First-principles data

Q: What does PET-OMat-S (machine-learned potential) give for ZrNbGa4 in P6/mmm (remark: without LO-TO splitting)?
A: The highest optical phonon frequency at Γ is 218 cm-1.

Task: estimate the PET-OMat-S (machine-learned potential) result for Ba1 Cr3 O4 in Cmmm (remark: not the ground state; without LO-TO splitting).
Answer: highest optical phonon frequency at Γ 609 cm-1

Task: estimate the MACE-MPA-0 (machine-learned potential) result for Cr1 F6 Pb1 in I4/m (remark: doubtful; without LO-TO splitting).
Answer: highest optical phonon frequency at Γ 460 cm-1

Q: What does DFT-PBEsol give for As3 Ga5 N1 P1 in Cm (remark: without LO-TO splitting)?
A: The highest optical phonon frequency at Γ is 560 cm-1.

Q: What does DFT (LDA) give for Ca2TeF2 in P-3m1 (remark: without LO-TO splitting)?
A: The highest optical phonon frequency at Γ is 320 cm-1.

Q: What does DFT-PBEsol give for Al1 As2 Ga2 P1 in Imm2 (-3% biaxial strain in the (010) plane) (remark: without LO-TO splitting)?
A: The highest optical phonon frequency at Γ is 432 cm-1.

Task: estimate the DFT-PBEsol result for Li2 Ra1 Se4 Si1 in I$\bar{4}$2m (remark: without LO-TO splitting).
Answer: highest optical phonon frequency at Γ 406 cm-1

Task: estimate the DFT-HSE06 result for Co1 Nb1 Rh2 in P4/mmm (remark: without LO-TO splitting).
Answer: highest optical phonon frequency at Γ 251 cm-1

Q: What does rVV10 give for Pt2 S3 Se3 Ti1 in P3m1 (remark: without LO-TO splitting)?
A: The highest optical phonon frequency at Γ is 313 cm-1.

Task: estimate the PET-OMat-S (machine-learned potential) result for Al2 Co1 Mn1 Ni2 Ti2 in P$\bar{4}$m2 (remark: without LO-TO splitting).
Answer: highest optical phonon frequency at Γ 370 cm-1

Q: What does SevenNet-0+D3(BJ) (machine-learned potential) give for ordered W$_{0.25}$Mo$_{0.75}$S$_{1.5}$Se$_{0.5}$ in Imm2 (remark: without LO-TO splitting)?
A: The highest optical phonon frequency at Γ is 429 cm-1.

Task: estimate the DFT (LDA) result for cubic CsPbCl$_{3}$ (remark: without LO-TO splitting).
Answer: highest optical phonon frequency at Γ 184 cm-1